DFT results

Crystal & Space group & Theory & Electrons per atom (filled shells, Bi 6s) & Band centre from the valence band top (filled shells, Bi 6s) [eV] & Electrons per atom (filled shells, Bi 6p) & Band centre from the valence band top (filled shells, Bi 6p) [eV] & Electrons per atom (filled shells, Ru 4d) & Band centre from the valence band top (filled shells, Ru 4d) [eV] \\
\hline
Sr$_{2}$BiRuO$_{6}$ & P2$_{1}$/c & r2SCAN & 1.7 & -8.62 & 1.3 & -4.76 & 5.6 & -4.37 \\